Simulation summary

| formula | symmetry | system | theory | remark | result |
|---|---|---|---|---|---|
| hydroxylated α-Al2O3(0001), with 15.3 bridging OH per nm² | - | band of the C-C stretch of CH bonded to two C (mixed with the bend of CH bonded to two C; the highest in wavenumber of 3 such; 2 modes per cell) at the reacting site after the step O-H* + SiPh(OMe)3 → O-SiPh(OMe)2* + MeOH, 1.4 nm² cell | r²SCAN+rVV10 | such values missed their lab check in r2SCAN+rVV10; the product may have lower forms | harmonic wavenumber of the lowest mode in the band 1602 cm-1; harmonic wave number of the uppermost mode in the band 1623 cm-1 |
| aqueous-phase [Ti(C4H4O6)(H2O)4]+ | - | octahedral, doublet, ligand bound by 1 alcohol O and 1 carboxyl O, protonated at alcohol O and carboxyl O; ligand, in any protonation state: L-tartrate | B3LYP-D4/C-PCM with 12 explicit outer waters | - | mean interatomic distance from Ti to the ligand's alcoholic O 1.895 Å; average bond distance between Ti and the carboxyl O of the ligand 2.106 Å; Ti–water bond distance (avg.) 2.114 Å; number of H-bonds donated to outer-shell waters 8; number of hydrogen bonds donated to the solute by outer-shell water molecules 6 |
| a bilayer of GaSe-type GaInS2 (S-Ga-In-S from the bottom) on HfSe2 with its upper layer shifted 7/12 of the cell's long diagonal from AbC CaaC stacking | - | sites lettered from the bottom, anions in capitals, strained to a common lattice, AbC AbbA is at 1/3 | r²SCAN+rVV10 | not checked against measurements | energy relative to AbC AbbA stacking 19.61 meV per unit cell; distance from the top atomic plane of the lower layer to the bottom atomic plane of the upper layer 3.257 Å; Δφ (electrostatic potential in vacuum, above minus below) -380.9 mV |
| InAlP2 (P-4m2) doped with beryllium to 3.4×10²⁰ cm⁻³ (3.12% of the indium sites) | - | ordered alloy, periodic array of neutral dopants, at the undoped r2SCAN lattice, no spin-orbit coupling | LAK on r²SCAN geometries | not checked against measurements | relative band velocity at E_F (doped/undoped, with the dopant-array band-folding correction) 0.99; unfolded spectral weight at the Fermi wave vector k_F 97 %; Be contribution to the band at the Fermi level 0.5 %; host band weight on the substitution site before doping (at the Fermi surface) 0.5 % |
| reaction Ir(C2H4)2(acac)* → Ir(CH3C(O)CC(CH3)O)(C2H4)2* + H* on Ir(111) precovered with 7.4 O per nm² | - | 1.61 nm² cell, acac: acetylacetonate | harmonic transition-state theory on RPBE//rev-vdW-DF2 | may be too fast, as any rise to the separated fragments isn't counted; the reactant is unbound in this method, so this means little | log₁₀ of the forward rate constant k_f (s⁻¹) at 200 °C 0.9; log₁₀ of the forward rate constant k_f (s⁻¹) at 300 °C 3.2; log₁₀ of the forward rate constant k_f (s⁻¹) at 400 °C 4.9 |
| HfO2 | Pca21 | N on O's site next to Ta on Hf's site, charge 0, at a 4-fold site of O, C1 symmetry, local vibrational mode: the only one | PBEsol at r²SCAN's lattice | its lab check passed, but had no case like this; may lie within the host's longitudinal optical band | harmonic frequency 780 cm-1 |
| Mo (bcc) sigma-5 (210)[001] symmetric tilt boundary containing La | - | substituting for Mo on the boundary plane, one solute atom per 0.89 nm² | r²SCAN | this method missed its lab check | E_seg vs. substitutional solute in bulk Mo (E_seg < 0: segregation favored) -1.32 eV |
| HZO (HfZrO4) | Pc, no. 7 | Zn_Hf defect, net spin 1 μB at charge -1 and 0 μB at charge -2 | r²SCAN | one charge is never the lowest (negative U); the host also self-traps holes; such energies were too low in their lab check | vertical excitation energy from the VBM to the defect level, initial charge state -1 1.43 eV |
| Si2N2O | Cmc21 | Al on Si's site next to C on N's site, charge 0 | r²SCAN | - | Bader charge of one N atom 3.7 Å from the defect center -2.25 e; Bader charge of one N atom 3.8 Å from the defect center -2.30 e |
| bcc W(110) / one sheet of h-BN / bcc W(110) junction | - | listed from the bottom up, matched at 7:9:7 surface cells, strained by up to 1.6%, each crystal's close-packed rows turned from the last one's by 6° then 6°, taking the sheet's zigzag rows | r²SCAN+rVV10 | the same calculation in r2SCAN missed its lab check; an idealized interface; a layer is distorted or partly rebuilt | work of adhesion (between the lower W and the h-BN) 1.47 J/m² |
| (0001) β-Si3N4 bearing 6.0 Si-H bonds and 6.0 NH groups per nm² | - | etch step (*N)2(*NH)SiH + HF(g) + HF(g) → (*N)2(*NH)SiF + HF(g) + H2(g) (HF replacing H, with a second HF as the proton's relay), 1.50 nm² cell | transition-state theory on r²SCAN+rVV10 | this method missed its lab check on barriers | log10(k/s⁻¹) for barrier crossing from the adsorbed state at 25 °C -13.8; log10(k/s⁻¹) for barrier crossing from the adsorbed state at 250 °C -2.8; log10(k/s⁻¹) for barrier crossing from the adsorbed state at 600 °C 3.1 |
| aqueous-phase [Sn(C6H4O2)(OH)3(H2O)]− | - | octahedral, singlet, ligand bound by 2 phenolic O; ligand, in any protonation state: catecholate | B3LYP-D4/C-PCM with 12 explicit outer waters | - | ⟨r(Sn–O_phenolic)⟩ 2.095 Å; Sn–O(H) bond length (avg.) 2.057 Å; Sn–water bond distance (avg.) 2.207 Å; number of H-bonds donated to outer-shell waters 4; number of hydrogen bonds donated to the solute by outer-shell water molecules 8 |